When a Sr-for-Ge substitution (SrGe) in zinc-blende GeSi is calculated with G0W0@r²SCAN + r²SCAN relaxation energies (remark: a charge may not be stable; not converged with the cell's size; not checked against measurements), the (2−/1−) charge transition level above the VBM is 0.98 eV.

When gaseous Y(dmae)3 (dmae: 2-dimethylaminoethoxo) is calculated with PBE0-D3(BJ), the shortest Y-O distance, centre to ligand is 2.120 Å, the largest Y-O separation between central Y and a ligand O is 2.145 Å, the shortest Y-N distance, centre to ligand is 2.518 Å, the largest Y-N separation between central Y and a ligand N is 2.683 Å, the IAO partial charge of the central Y atom is 1.30 e and the Bader charge of the central Y atom is 2.21 e.

We ran r²SCAN with semicore states on an In atom (bonded to 6 O at 2.06 to 2.30 Å) in amorphous InGaZnO_x (In/Ga/Zn molar ratio 3/1/1) (pristine, quenched model 2) (remark: such values missed their lab check, which had only other elements; a learned potential made the glass; the sign means little, as η is near 1) and found that its ¹¹⁵In NMR quadrupolar coupling parameter C_Q is 212 MHz.

We ran r²SCAN+rVV10 on ZrCl4 on Si(100)-(2×1) with each dimer atom capped by a single F (molecular adsorption, coverage 0.85 nm⁻²) (remark: at best metastable, as a reacted form is lower in r2SCAN+rVV10) and found that its shortest bond from adsorbate Zr to surface F is 2.65 Å and its maximum adsorption-induced Zr–Cl bond length change is 0.042 Å.

When Al–N bond cleavage in Al(OH)2(H2O)-NHAl(OH)2(H2O) (a cluster model of AlN) by Cl⁻ in aqueous solution (3 additional explicit H₂O, etchant at 1 mol L⁻¹, path starting with binding of the new group at the metal center) is calculated with ωB97M-V/C-PCM//B3LYP-D4 (remark: this method missed its lab check; includes the metal's uptake of water; the metal may hold too few waters; forms with a further bridge, which can be much lower, were left out), the G_rel of the reactant complex (RC) at 25 °C, with the infinitely separated reactants set to zero is -0.1 kJ mol⁻¹, the ΔG of the intermediate vs. separated reactants (bond intact, new ligand other than H2O on the metal, 25 °C) is 8.1 kJ mol⁻¹, the G_rel(TS2) at 25 °C (Al–N bond rupture, isolated reactants = 0) is 41.0 kJ mol⁻¹ and the relative Gibbs energy of the post-reaction complex (25 °C, separated reactants as zero) is -26.9 kJ mol⁻¹.

We ran DFT-HSE06 on a P-for-Si substitution (PSi) in 4H-SiC [P63mc] (lowest-energy configuration for each charge state) (remark: not checked against measurements) and found that its P_min (q = +1, E_F at VBM), lowest principal value of the elastic dipole tensor P_ij (P > 0 for expansion) is -6.7 eV, its intermediate principal value of the elastic dipole tensor (positive = expansive) for charge state +1, Fermi level at the VBM is -2.4 eV and its largest principal value of the elastic dipole tensor in charge state +1 with the Fermi level at the VBM (positive for lattice expansion) is -2.4 eV.

When the reaction RuCl2(CO)3* + Si(CH3)3* → RuCl(CO)3* + SiCl(CH3)3* on Ru(0001) is calculated with rev-vdW-DF2 (remark: an earlier saddle may be higher), the TS Ru···Cl distance (bond cleavage) is 3.51 Å, the d_TS(Cl-Si), forming bond is 2.52 Å, the absolute value of the transition-state imaginary frequency, frozen slab is 148 cm⁻¹, the net Bader charge on the adsorbate in the activated complex is -1.26 e and the ZPE correction to the forward barrier is 0.02 eV.

When a Si-for-B substitution (SiB) in cubic BP is calculated with DFT-r2SCAN, the net atomic charge of Si from Bader analysis, defect charge state +1 is 2.48 e.

When C2H4/NbSi2(10-12) (Si-terminated) is calculated with rev-vdW-DF2, the ΔE_ZPE,ads is 0.05 eV, the net Bader charge of the adsorbate is -1.21 e, the change in work function due to adsorption of one adsorbate per 1.53 nm² is -0.39 eV and the largest harmonic frequency of the adsorbed species is 2973 cm⁻¹.

When Sn-doped rutile TiO2 (1 Sn replacing Ti in 16 formula units) (under stress-free conditions) is calculated with DFT (LDA) (remark: not checked against measurements), the E − [0.937 E(rutile TiO2) + 0.063 E(rutile SnO2)] is 23.2 meV per formula unit.

When the reaction CHCHCHCHC* + O* → CCHCHCHC* + OH* on Rh(111) is calculated with harmonic transition-state theory on rev-vdW-DF2 (remark: this method missed its lab check on barriers), the log10(k_f/s⁻¹) at 200 °C, per site at unit coverages is 0.3, the log10(k_f/s⁻¹) at 300 °C, per site at unit coverages is 2.7, the log10(k_f/s⁻¹) at 400 °C, per site at unit coverages is 4.4 and the log10 of the site-normalized backward rate constant in s⁻¹ at unit coverages, 300 °C is 2.1.

We ran r²SCAN+rVV10 on SiMe3Cl adsorbed on chlorinated rutile TiO2(110), with 2.6 terminal Cl and 2.6 bridging Cl per nm² (coverage 0.87 per nm², intact) (remark: not checked against measurements; depends on the slab's thickness) and found that its energy of adsorption, negative when adsorption is favorable is -0.80 eV.

We ran r²SCAN+rVV10 on BuNH2 adsorbed on hydroxylated monoclinic HfO2(-111), with 2.3 terminal OH and 2.3 bridging OH per nm² (molecular adsorption, coverage 0.76 nm⁻²) and found that its net Bader charge of the adsorbate is 0.07 e and its adsorption-induced vacuum level shift is -0.57 eV.

When a parallel bilayer of InSe in AbbA AbbA stacking (compressed along the stacking direction at 4 GPa, stacking written bottom first, anions in caps) is calculated with optB86b-vdW (remark: not checked against measurements; sensitive to the choice of valence shells), the energy (enthalpy) relative to AbbA BccB stacking is 352.49 meV per unit cell and the distance from the top atomic plane of the lower layer to the bottom atomic plane of the upper layer is 3.298 Å.

We ran DD-r²SCAN on a complex of a W-for-In substitution and a vacant Ga site (WIn–VGa) in InGaZnO4 [P2/m] (cation-ordered structure, lowest-energy configuration for each charge state) (remark: the supercell may bias an open shell's anisotropy; not checked against measurements) and found that its P_min (q = +2, E_F at VBM), lowest principal value of the elastic dipole tensor P_ij (P > 0 for expansion) is -0.7 eV, its intermediate principal value of the elastic dipole tensor (positive = expansive) for charge state +2, Fermi level at the VBM is 2.9 eV and its largest principal value of the elastic dipole tensor in charge state +2 with the Fermi level at the VBM (positive for lattice expansion) is 11.5 eV.

We ran scalar-relativistic PBE0 on an isolated pair of neutral Ti and Hf atoms (lowest electronic state found, relative to the separate atoms) (remark: not checked against measurements; lacks spin-orbit coupling, which matters here) and found that its interatomic potential energy U(r) at r = 1 Å is 128.7 eV, its interatomic potential energy U(r) at r = 1.1 Å is 79.81 eV, its interatomic potential energy U(r) at r = 1.2 Å is 49.55 eV, its interatomic potential energy U(r) at r = 1.3 Å is 29.93 eV, its interatomic potential energy U(r) at r = 1.4 Å is 17.48 eV and its interatomic potential energy U(r) at r = 1.5 Å is 9.686 eV.

When an In atom (bonded to 6 O; to 5 O without the defect; 3.20 Å from the defect) at interstitial H (charge +1; as a hydroxyl; nearest metals Zn at 2.5 Å, In at 2.6 Å, In at 2.7 Å, In at 2.9 Å and In at 3.2 Å) in amorphous InGaZnO_x (In/Ga/Zn molar ratio 2/1/1) is calculated with HSE06 on r²SCAN geometries (remark: such values missed their lab check, which had only other elements; a learned potential made the glass), the ¹¹⁵In NMR quadrupolar coupling parameter C_Q is -325 MHz.

When tetrakis(dimethylamido)hafnium adsorbed on amorphous Si3N4 with 4.3×10¹⁴ cm⁻² NH2 and 4.3×10¹⁴ cm⁻² NH (surface cell area 1.16 nm², p = 10 Pa) is calculated with transition-state theory on ωB97M-V//r²SCAN+rVV10 (remark: not checked against measurements; one patch of a glass that a learned potential made; the adsorbed molecule has a nearly broken bond; the slab has a lower form), the log10 of the equilibrium fractional coverage by the intact molecule at 250 °C, ignoring reactions is -6.9.

We ran r²SCAN with semicore states on an O atom (bonded to 2 In and 2 Ga at 1.89 to 2.40 Å) in amorphous InGaZnO_x (In/Ga/Zn molar ratio 2/3/1) (pristine, quenched model 1) (remark: such values missed their lab check; a learned potential made the glass) and found that its ¹⁷O QCC (C_Q) is -3.70 MHz.

We ran harmonic transition-state theory on optB88-vdW//rev-vdW-DF2 on the elementary step BI3* → BI2* + I* on B-covered Mo(110) with 23.2 preadsorbed B atoms per nm² (periodic surface cell of 1.12 square nanometres) (remark: the same calculation in rev-vdW-DF2 missed its lab check on clean surfaces' barriers) and found that its log10 of the site-normalized backward rate constant in s⁻¹ at unit coverages, 300 °C is 6.3 and its base-10 logarithm of the reactive sticking coefficient at 300 °C is 0.0.

We ran transition-state theory on HSE06-D3(BJ)//r²SCAN+rVV10 on the etch step (*O)3Si(OH) + HF(g) + HF(g) → (*O)2SiF(OH) + *OH + HF(g) (HF breaking the Si-O back bond, with a second HF as the proton's relay) on a-SiO2 (1.4 free OH nm⁻²) (initial coordination shell of the reacting Si: 4 O at 1.62, 1.64, 1.64 and 1.66 Å, scissile bond 1.66 Å, supercell area 1.45 nm²) (remark: r2SCAN+rVV10 missed its lab check on barriers; a higher saddle may lie on the way; one patch of a glass that a learned potential made; one site of one small amorphous model; other bonds change too; the surface is metastable, as it has a lower form) and found that its log₁₀[k(25 °C)/s⁻¹] for reaction from the adsorbed complex is -12.0, its log₁₀[k(250 °C)/s⁻¹] for reaction from the adsorbed complex is -1.9 and its log₁₀[k(600 °C)/s⁻¹] for reaction from the adsorbed complex is 3.5.

We ran r²SCAN+rVV10 on rescaled rev-vdW-DF2 geometries on Ge placed in a single Ti vacancy 1.3 Å below the γ-TiAl(110) surface with Al termination (orientation given in four-atom-cell notation) (remark: the same calculation in rev-vdW-DF2 missed its lab check on pure metals; the slab may have a lower magnetic state) and found that its energy to replace one titanium atom with germanium using the elemental solids as reservoirs is -0.11 eV and its segregation energy relative to the equivalent site 4.2 Å below the surface (negative if this site is favored) is -0.29 eV.

We ran r²SCAN-D4//ωB97X-D3(BJ) on the gas-phase dissociative ionization e⁻ + MoH2Cl3 → MoH2Cl2 + Cl⁺ + 2 e⁻ (remark: not checked against measurements) and found that its 0 K thermochemical threshold energy is 16.41 eV.

We ran B2GP-PLYP-D3(BJ)//ωB97X-D3(BJ) on the gas-phase dissociative electron attachment e⁻ + BCpCl2 → BCpCl⁻ + Cl (remark: not checked against measurements) and found that its 0 K thermochemical threshold energy is 3.42 eV.

When a self-trapped hole center in the peroxide configuration (q = +2) in amorphous In-Ga-Zn oxide (1:4:1 cation ratio) (on atoms within a few Å of an O site at the VBM, initially bonded to Ga (1.82 Å), Ga (1.91 Å) and In (2.10 Å)) is calculated with HISS (remark: a learned potential made the glass; not checked against measurements, and a related check on crystals missed; a single hole may be bound too weakly; one site in one model; includes a lasting rearrangement of the glass), the U_eff is -1.40 eV.

We ran rev-vdW-DF2 on Ni(PF3)4(ads) on (Al,Ni)-terminated NiAl(110) (Ni precoverage = 21.9 atoms/nm²) (periodic surface cell of 1.64 square nanometres) (remark: the program warned about an electronic state) and found that its Ni-P bond length of the adsorbed species is 2.10 Å and its F-P bond length of the adsorbed species is 1.58 Å.

When SiMe3(NMe2) adsorbed on fluorinated α-Al2O3(0001), with 15.3 bridging F per nm² (coverage 0.73 per nm², intact) is calculated with rev-vdW-DF2//r²SCAN+rVV10 (remark: not checked against measurements), the energy of adsorption, negative when adsorption is favorable is -0.42 eV.

We ran ωB97M(2) with measured sublimation enthalpies and rev-vdW-DF2's formation energy of the solid on the reaction W(C6H6)2(g) + 2 SiH4(g) → WSi2(s) + 2 C6H6(g) + 4 H2(g) (remark: the same calculation in ωB97M-V missed its lab check) and found that its enthalpy change of the reaction at 298 K is -3.02 eV.

We ran transition-state theory on optB88-vdW//r²SCAN+rVV10 on the reaction aniline → C6H6N* + H* (by C-H scission, with the H going to the surface's O) on W(110)-(2×1)-O (0.5 ML, threefold hollow sites) (surface cell area 1.13 nm², p = 10 Pa) (remark: r2SCAN+rVV10 missed its lab check on sticking probabilities; with estimated vibrations) and found that its log10 of the first-order rate constant for reaction of the adsorbed species, in s⁻¹, at 250 °C is 1.4.

We ran LAK on r²SCAN geometries on an In atom (bonded to 5 O; 2.56 Å from the defect) at interstitial H (charge +1; as a hydroxyl; nearest metals In at 2.5 Å, In at 2.6 Å, In at 2.7 Å, In at 2.7 Å and In at 3.0 Å) in amorphous InGaZnO_x (In/Ga/Zn molar ratio 5/1/3) (remark: such values missed their lab check, which had only other elements; a learned potential made the glass) and found that its ¹¹⁵In NMR quadrupolar coupling parameter C_Q is -358 MHz.

When the gas-phase oxidative addition of NH3 to Ru(C6H6) to form RuH(C6H6)(NH2) is calculated with CCSD(T)//ωB97X-D3(BJ) (ωB97X-V for some structures) (remark: the same calculation in ωB97M-V missed its lab check on activation energies; its basis overbinds saddles with such heavy atoms, so the barrier is probably too low), the ΔH‡ (298 K, triplet path, vs. separated reactants) is -1.6 kJ mol⁻¹.

We ran B3LYP-D4/C-PCM on the fifth intermediate in the aqueous cleavage of the Si-N bond of Si(NH2)F2-NH2 (a cluster model of silicon nitride) by H3PO4 (3 further explicit waters, etchant at 1 mol/L, associative path; at this point: adduct) and found that its Si–N_LG distance (LG: leaving group) is 1.916 Å.